DFT results

According to HSE06, the complex formed by the Cu interstitial and Zn at a substitutional site in c-Si (charge +1, spin 1, about C3v symmetry, nucleus: Si with 3 Si at 2.35 Å, 1 Zn at 2.55 Å and 1 Cu at 2.58 Å, with the most spin, mean of 3 alike) (remark: the ground state is unsure; probably depends on the cell's size; the isotropic part lacks core polarization) has an eigenvalue of A(²⁹Si) closest to zero of -15.3 MHz, a ²⁹Si hyperfine parameter A$_{2}$ (principal values ordered by magnitude) of -16.1 MHz and a largest-magnitude principal component of A(²⁹Si) of -56.7 MHz.